DFT results

Crystal	Symmetry	System	Method	Remark	Result	lab value
cubic VWMoRu	F-43m	neutral molybdenum vacancy, cell size N_atoms = 32	HSE06	-	density of states N(E) averaged over approximately E_F ± 0.4 eV 0.785 states/eV per atom	-
tetragonal FePt2Ga(100) surface	I4/mmm	7.8-Å-thick slab	PBEsol	-	average nearest-neighbor distance 2.626 Å; film thickness (nucleus to nucleus) 6.223 Å; minimum nearest-neighbour distance 2.584 Å	-
tetragonal NpPd2Ge2	I4/mmm	-	PET-OMat-S (machine-learned potential)	-	E_f -0.46 eV per atom	-
monoclinic RhSbS3	P2_1/m	2D sheet, 3-layer slab	HISS	-	calculated bandgap 1.13 eV	-
orthorhombic Rh6Zn5B(010) surface	Immm	8.9-Å-thick slab	PBEsol	-	density of states N(E) averaged over approximately E_F ± 0.2 eV 0.611 states/eV per atom	-
monoclinic Sr2O5I(001) surface	C2	11.3-Å-thick slab	r2SCAN	-	work function φ 3.57 eV	-
monoclinic LaPtSi2	C2/c	gallium at the silicon position (3-fold site), sublattice concentration 1/16	r2SCAN	-	density of states N(E) averaged over approximately E_F ± 0.4 eV 0.355 states/eV per atom	-
orthorhombic SbAsTe3	Pnma	2D sheet, 3-layer slab	r2SCAN+D3(BJ)	-	electron affinity (EA) 4.17 eV	-
Pb4SnS2Se3	R3m	P substituting for Se (site 3 of 3), 1 in 12	r2SCAN	-	lattice parameter a 4.269 Å; cell length c 52.41 Å; average distance from the dopant site to its 6 nearest neighbors 2.897 Å; per-atom volume change ΔV/V_0 -1.095 %	-
beta-PbO2	P42/mnm	(100) surface, 7.5 Å film	r2SCAN	-	electron affinity (EA) 7.13 eV	-
orthorhombic Sr4Ni2Pt6Si3Ge5	Fmm2	-	HSE06	-	excess enthalpy over a mechanical mixture of P-4m2 Sr2NiPt3Si4 and P-4m2 Sr2NiPt3Ge4 1.543 meV atom⁻¹	-
monoclinic Bi6Se2S4Te3	Cm	-	revTPSS	doubtful: it includes the strain energy of another functional's geometry	E_f -0.29 eV per atom	-
Sr8Pd12Cu4SnSb15	Imm2	-	r2SCAN+rVV10+SOC	-	density of states N(E) averaged over approximately E_F ± 0.4 eV 0.387 states/eV per atom	-
Cd6Zn12Se6AsTe11	Cm	-	r2SCAN	-	lattice parameter a 14.38 Å; lattice constant b 12.67 Å; cell length c 12.31 Å	-
monoclinic CsRbAg2ZrTe4	P2	phosphorus at the tellurium position (site 1 of 2), sublattice concentration 1/16	HSE06	-	substitution energy 1.92 eV	-
tetragonal Ta2Sn	I4/mmm	lead at the tantalum position, sublattice concentration 1/18	r2SCAN	-	lattice parameter a 3.562 Å; cell length c 9.126 Å; average distance from the dopant site to its 14 nearest neighbors 3.170 Å; per-atom volume change ΔV/V_0 1.765 %	-
monoclinic Ti6O7	C2/m	nitrogen at the oxygen position (site 3 of 4), sublattice concentration 1/14	HSE06	doubtful: the cell isn't fully relaxed	substitution energy 2.86 eV	-
orthorhombic NbRu3Ni2Al4(010) surface	Amm2	8.4-Å-thick slab	HISS	-	work function φ 4.93 eV	-
HfVGe	P4/nmm	(001) surface, 21.6 Å film	WC	-	density of states N(E) averaged over approximately E_F ± 0.2 eV 0.768 states/eV per atom	-
tetragonal Ti2NbCN2	I4/mmm	neutral carbon vacancy, cell size N_atoms = 30	r2SCAN	-	average outward relaxation of the first-neighbor shell around the defect 0.077 Å; maximum host-atom displacement 0.125 Å	-
monoclinic KRuO3(010) surface	P2_1/c	8.2-Å-thick slab	r2SCAN	doubtful: two programs disagree under PBEsol	magnetization M 0.20 μB/atom	-
trigonal Mg4Pd2Ag3(10-10) surface	P-3m1	15.6-Å-thick slab	r2SCAN	-	average nearest-neighbor distance 2.725 Å; film thickness (nucleus to nucleus) 14.34 Å; minimum nearest-neighbour distance 2.551 Å	-
tetragonal Sr2Pd	I4/mmm	platinum at the palladium position, sublattice concentration 1/9	r2SCAN+SOC	doubtful: it includes the strain energy of another functional's geometry	substitution energy -0.59 eV	-
HfNi5RuZn	Amm2	-	r2SCAN	-	density ρ 10.72 g/cc; average nearest-neighbor distance 2.503 Å; lattice parameter a 4.159 Å; lattice constant b 5.222 Å; cell length c 9.111 Å; mean nearest-neighbour (NN) distance of nickel for a coordination number of 12 2.591 Å	-
Ga8Te3Se5	Cm	neutral Cu interstitial, 32-atom cell	rVV10	-	calculated highest occupied to lowest unoccupied eigenvalue gap 0.000 eV	-
tetragonal HfZr5Ru4	P4/mmm	platinum at the ruthenium position (site 1 of 2), 25% Pt substitution	LDA	-	density of states N(E) averaged over approximately E_F ± 0.4 eV 0.739 states/eV per atom	-
hexagonal Zr3C2S	P6_3/mmc	silicon at the carbon position, sublattice concentration 1/16	MS0	doubtful: it includes the strain energy of another functional's geometry	substitution energy 2.51 eV	-
cubic SrAu4Sn	F-43m	neutral tin vacancy, cell size N_atoms = 24	r2SCAN+D3(BJ)-ATM	-	calculated highest occupied to lowest unoccupied eigenvalue gap 0.000 eV	-
monoclinic Cd5ZnO6(010) surface	C2/m	14.7-Å-thick slab	r2SCAN	-	E_surf 1.37 J/m²	-
tetragonal scheelite BiVO4(101) surface	I4_1/a	14.0-Å-thick slab	HLE16	-	calculated min. direct gap 2.428 eV	-
wurtzite CdSe(10-10) surface	-	7.5-Å-thick slab	vdW-DF2	-	calculated bandgap 1.38 eV	bulk CdSe (wurtzite, P63mc): band gap = 1.73 eV
Zr2Ni2Sn	P42/mnm	(100) surface, 10.5 Å film	HSE06	-	density of states N(E) averaged over approximately E_F ± 0.2 eV 0.515 states/eV per atom	-